r2SCAN gives a V_Ca⁰ center (4-fold site) in dicalcium plumbide (No. 62) (24-atom cell, Pb-rich) (remark: doubtful: it includes the strain energy of another functional's geometry) a formation energy of 0.6 eV.
MACE-MPA-0 (machine-learned potential) gives TiAlBrCl5 (P1) a volume of 23 Å³/atom.
optPBE-vdW gives a Sc3RuPt2(110) slab (No. 123) (9.3 Å film) a calculated band gap of 0.0 eV.
r2SCAN predicts that a Sb_Bi center in Ba2In2Bi2P (No. 12) (1 in 8) has a density of states within about 0.4 eV of the Fermi level of 0.290 states/eV per atom.
r2SCAN predicts that the (100) surface of BaCuBiAs (P4/nmm) (4.4 Å film) (remark: doubtful) has a work function of 4.1 eV.
PBEsol gives a (110) film of TiRh8 (about 11 Å thick ({100} on the underlying cubic axes)) a lattice constant a of 3.788 Å, a lattice constant b of 11.38 Å, a mean distance to the nearest neighbour of 2.625 Å and a height between the outermost atoms of 9.303 Å.
optB88-vdW gives W substituting for Zr in ZrZn3 (Pm-3m) (1 in 8) a density of states within about 0.4 eV of the Fermi level of 0.589 states/eV per atom.
r2SCAN gives Sn4OF6 (P212121) a formation energy of -2.2 eV/atom.